Calculated properties

When p-type transport in TbS2 in P21/c is calculated with HSE06 hybrid DFT, the thermopower at room temperature for a doping level of 1e+18 cm⁻³ is 576 uV/K, the thermopower at room temperature for a doping level of 1e+19 cm⁻³ is 378 uV/K, the thermopower at room temperature for a doping level of 1e+20 cm⁻³ is 186 uV/K and the thermopower at room temperature for a doping level of 1e+21 cm⁻³ is 32 uV/K.
When electron transport in PrCuPb in P63/mmc is calculated with r²SCAN+SOC (remark: The undoped crystal's own electrons and holes change the coefficient by 10 μV/K or more up to 10²¹ per cm³ at 300 K, up to 10²¹ at 600 K and up to 10²¹ at 900 K, and the second set's often at heavier doping and lower temperature too. Those values hang on the overlap, and on giving electrons and holes the same relaxation time. r2SCAN can close a real gap. In the DFT code and without spin-orbit coupling, HSE06 gives these bands no gap), the thermopower at room temperature for a doping level of 1e+18 cm⁻³ is -7 uV/K, the thermopower at room temperature for a doping level of 1e+19 cm⁻³ is -7 uV/K, the thermopower at room temperature for a doping level of 1e+20 cm⁻³ is -8 uV/K and the thermopower at room temperature for a doping level of 1e+21 cm⁻³ is -12 uV/K.